In4Mg2SbAs (Cc)
functional: LAK
remark: doubtful: it includes the strain energy of another functional's geometry
enthalpy of formation: -0.04 eV per atom

Nb4Ag2O11 (R3c)
functional: DFT-PBEsol
enthalpy of formation: -2.28 eV per atom

Hg5CdS5Se (P3m1)
functional: MACE-MPA-0 (machine-learned potential)
enthalpy of formation: -0.23 eV per atom

SnNi3 (Pmmn)
functional: DFT-r2SCAN
remark: doubtful: it includes the strain energy of another functional's geometry
enthalpy of formation: -0.12 eV per atom
experiment: SnNi3 (P63/mmc): formation enthalpy -97.3 kJ/mol (298 K)